First-principles data

| crystal | symmetry | theory | result |
|---|---|---|---|
| Ba2YNbO6 | I4/m | r2SCAN shifted to the HSE06 gap | static refractive index n(0) 2.05; ion-clamped dielectric constant 4.22; index of refraction n for 589 nm light 2.10; birefringence in the long-wavelength limit 0.007; refractive-index anisotropy at 589 nm 0.008; νd 31 |
| monoclinic NpGaCs2Br6 | #12 | r2SCAN+rVV10 | m(Np) 3.75 μ_B |
| cubic Ga12CoU4 | #229 | r²SCAN | formation energy -0.4 eV atom⁻¹ |
| Y5PTe4 | I4/mmm | r2SCAN+rVV10 | λ at the reflectance dip 570 nm; minimum reflectance of the dip 19 % |
| tetragonal AuPtBaAs2 | #129 | r²SCAN | formation energy -0.8 eV atom⁻¹ |
| Ca3Mg3Zn8 | Immm | r²SCAN | hyperbolic spectral bandwidth Δ(ħω) 0.00 eV; average imaginary part of the interband relative permittivity (800–2500 nm) 51 |
| Ag2ZnSiO4 | I-4 | r2SCAN + spin-orbit coupling | energy separation of the spin-split valence bands 28 meV; spin splitting ΔCB 0.00 meV |
| SrMn(SeO4)2 | R-3 | HSE06 | calculated direct band gap 4.13 eV |
| hexagonal SnAl3Ga2Ba5 | #187 | r²SCAN | L* value 76; color coordinate a* 1; CIELAB b* 3; CIELAB chroma C* 4 |
| Ba2MgAg3 | Fmmm | r²SCAN | interband contribution to ε2 at 3 eV 3.5; interband contribution to ε2 at 5 eV 3.1 |
| hexagonal AuAg3Pt3 | #176 | r²SCAN | Pt 5d orbital occupancy per atom 9.1; centroid of the occupied Pt 5d PDOS (EF = 0) -2.68 eV; Ag 4d orbital occupancy per atom 9.8; centroid of the occupied Ag 4d PDOS (EF = 0) -4.40 eV; Au 5d orbital occupancy per atom 9.8; centroid of the occupied Au 5d PDOS (EF = 0) -4.17 eV |
| NaCeCuCl6 | C2/c | r2SCAN+rVV10 | electronic density of states at the Fermi level N(EF) 1.02 per eV per atom |